{"formula": "clean nickel (111) surface", "case": "ordered monolayer of the thiol C12H26S (R-SH → RS* + ½ H2, R = dodecyl), 4.81 molecules/nm², 1 per cell", "xc": "r²SCAN+rVV10 on rev-vdW-DF2 geometries", "remark": "not checked against measurements; uncertain by about 0.2 μB", "change in spin moment of the ferromagnetic slab upon adsorption [μB per molecule]": -0.2}
{"formula": "near-interface N_O plus H in an a-SiO2/a-InGaZnO4 stack", "case": "at a depth of 3.0 Å in amorphous InGaZnO4 from interface 1", "xc": "DFT-HSE06", "remark": "one site in one model; shallow levels aren't counted; the passivant doesn't stay bonded at the defect; includes a wider rearrangement of the stack; a more oxidized form may be more stable", "lowest-formation-energy charge state with the Fermi level at the valence band edge of amorphous InGaZnO4 [e]": 6, "thermodynamically stable charge state for EF at the a-InGaZnO4 CBM [e]": 0.00}
{"formula": "an O vacancy near the interface of amorphous Al2O3 on β-Ga2O3(-201)", "case": "6.0 Å into the β-Ga2O3 from interface 1, total charge +2, reaction: H in the O vacancy + H on a nearby anion → the vacancy + H2", "xc": "DFT-HSE06", "remark": "one path at one site in one model; not checked against measurements", "activation barrier in the forward direction [eV]": 1.16, "Ea,rev [eV]": 0.56, "ΔE = E_final − E_initial [eV]": 0.60}
{"formula": "titanium diboride", "sg": "P6/mmm", "case": "vacancy-assisted Zn migration, substituting for Ti, as a complex with a vacant Ti site", "xc": "optB86b-vdW on r²SCAN geometries", "remark": "not checked against measurements; may not be converged with the cell's size", "binding energy of the solute–vacancy pair (positive values mean binding) [eV]": -0.05}